Calculated properties

Ga₃AlO₆(010) surface (space group Pna2₁) by r2SCAN+rVV10 → ionisation energy I at the semilocal level 8.30 eV, electron affinity χ from a semilocal functional 4.62 eV
Y2W3O12 (space group R-3c), interstitial Cu by r2SCAN, against HSE06's band edges → position of the defect's donor level below E_CBM 1.13 eV, acceptor energy level EA measured from the top of the valence band 5.35 eV, deepest defect level measured from the nearest band edge 1.36 eV